Computed values

Mg4CdS5 (I-4m2) by DFT-r2SCAN -> square root of the per-axis mean-square displacement (MSD) of Mg at 298 K 0.114 angstrom, square root of the per-axis mean-square displacement (MSD) of Cd at 298 K 0.126 angstrom, square root of the per-axis mean-square displacement (MSD) of S at 298 K 0.109 angstrom
Ti2Mn3Si4 (Cmce) by r2SCAN + spin-orbit coupling -> magnetic anisotropy constant K 0.055 MJ/m³, magnetic anisotropy energy (MAE) 0.014 meV per magnetic atom, μ₀H_a 0.37 T, magnetic hardness parameter κ 0.71, theoretical (BH)_max 27 kJ/m³
CeCs3Pu2Se6 (C2/m) by DFT-HSE06 -> calculated VBM–CBM gap 2.24 eV
N2Pu2Se (P63/mmc) by DFT-r2SCAN -> total magnetic moment per atom 1.60 Bohr magnetons per atom